First-principles data

BaMgSe2O8 [R-3] by PBEsol → volume 13.6 A^3/atom
WMo2Se3Te3, neutral Se-on-Te antisite (next to 2 Mo and 1 W) in a sheet, 27-atom cell by mTASK (remark: doubtful) → conduction band minimum below the vacuum level 3.28 eV
PbTiAlSnO6 [Pm] by N12 → calculated E_g 0.00 eV
MnCoAl [P4/nmm] by PBEsol → cell length a 2.765 Å, lattice constant c 8.829 Å, volumetric mass density 6.932 g/cc, average distance from each atom to its closest neighbor 2.399 Å, average distance between Co and its 8 nearest neighbours 2.432 Å
CaRuO4 [I41], point defect O_i^{0}, supercell of 24 atoms by r²SCAN → net spin magnetization integrated over the cell 0.000 μ_B, largest atomic spin magnetic moment 0.913 μ_B
kesterite-type copper zinc tin selenide, point defect Lu_Sn, site fraction 1/4 by HSE06 (remark: doubtful) → calculated largest gap near E_F 0.993 eV; vs experiment: undoped Cu2ZnSnSe4 (tetragonal, I-4): band gap 1.0 eV
Cr2Rh3Pt4 [C2/m] by PBEsol (remark: not the ground state) → lowest zone-centre optic mode frequency (negative when imaginary) 89.43 1/cm
MnCoB2 [Pmc21], (010) face, 11.9 Å thick by PBEsol+DMFT → maximum dynamically screened moment of a d shell in the paramagnetic state 3.575 μ_B, maximum short-time (τ = 0) d-shell moment 3.734 μ_B
BaPdGa6 [P4/mmm] by r2SCAN+SOC → density of states N(E) averaged over approximately E_F ± 0.4 eV 0.297 states/eV per atom
orthorhombic yttrium monoaluminate, point defect B_Al, site fraction 1/8 by PBEsol → substitutional energy 3.46 eV
Mg2CoAl3 [P63/mmc], point defect V_Al^{0}, supercell of 36 atoms by r²SCAN → density of states N(E) averaged over approximately E_F ± 0.4 eV 0.485 states/eV per atom
Ta7Nb7V7C13P [R3] by LDA → density of states N(E) averaged over approximately E_F ± 0.4 eV 0.492 states/eV per atom
Zr3TaSi2 [Fmm2], (110) face, 6.8 Å thick by PBEsol → density of states N(E) averaged over approximately E_F ± 0.2 eV 0.930 states/eV per atom
Sr2Cu [I4/mcm], (101) face, 10.3 Å thick by PBEsol (remark: doubtful: the cells may differ in a second way, such as a distortion that only some of them made, so their differences needn't come from the stated change) → γ_surf 0.40 J m⁻²
TiIrGe [P-62c], point defect Ge_Ir^{0} (10-fold site), supercell of 36 atoms by HSE06 → density of states N(E) averaged over approximately E_F ± 0.4 eV 0.281 states/eV per atom
ordered In0.8Ga0.2P [I-4], (100) face, 9.1 Å thick by optB88-vdW → conduction band minimum below the vacuum level 3.42 eV
InAl2PAs2 [P3m1], point defect As_In^{0} (next to 3 As and 1 P), supercell of 48 atoms by PBE0 → calculated largest gap near E_F 1.580 eV, calculated occupied-unoccupied gap 1.580 eV
Rb2PdF3Br [Amm2], (110) surface, 9.0 Å film by PBEsol (remark: doubtful: the cells may differ in a second way, such as a distortion that only some of them made, so their differences needn't come from the stated change) → γ_surf 0.23 J m⁻²
ordered Sn1.5Si1.5N4 [Pm] by PBEsol+D3(BJ) → ΔH_f -0.59 eV/atom
CuGa2AsSe2 [I-4m2], Sn substituting for As, 1 in 9 by r²SCAN → cell length a 3.981 Å, avg. dopant–NN distance (4 neighbors) 2.521 Å, relative change in mean atomic volume 1.161 %
CoTi2S4 [C2/m], (001) face, 15.3 Å thick by HISS → work function φ 5.22 eV
IrPtGe2 [P21/m] by HSE06 → density of states N(E) averaged over approximately E_F ± 0.4 eV 0.136 states/eV per atom
ordered AlP0.5Sb0.5 [I-42d], (110) face, 8.2 Å thick by r²SCAN → calculated E_g (direct) 1.518 eV
NbW5Mo2 [I4/mmm], point defect Mo_Nb^{0}, supercell of 32 atoms by r²SCAN → mean outward relaxation of the nearest neighbours around the defect -0.019 Å, largest displacement of a host atom 0.019 Å
LaRu2NiGa4 [R-3m] by r2SCAN+rVV10 (remark: doubtful: it includes the strain energy of another functional's geometry) → ΔH_f -0.46 eV/atom
FeAlO4 [I41md], (110) face, 8.7 Å thick by BEEF-vdW (remark: not the ground state) → total magnetic moment per atom 0.50 μ_B/atom
TaWN [P31m], (10-10) surface, 13.5 Å film by r²SCAN → average distance from each atom to its closest neighbor 2.072 Å, distance between the top and bottom atomic planes of the slab 11.98 Å, shortest interatomic contact 1.979 Å
A15 Mo3Pt [Pm-3n], Pb substituting for Pt, 1 in 8 by r²SCAN → cell length a 5.007 Å, avg. dopant–NN distance (12 neighbors) 2.859 Å, relative change in mean atomic volume 1.335 %
Zr2S3 [R-3] by HISS → calculated E_g 0.00 eV
Nb3Au2 [I4/mmm], Y substituting for Au, 1 in 10 by r²SCAN → density of states N(E) averaged over approximately E_F ± 0.4 eV 0.672 states/eV per atom
Ag4Au2Cu [Immm] by r²SCAN → calculated E_g 0.00 eV
PbGe2F6 [C2/m], (010) face, 10.4 Å thick by PBEsol → valence band maximum below the vacuum level 6.05 eV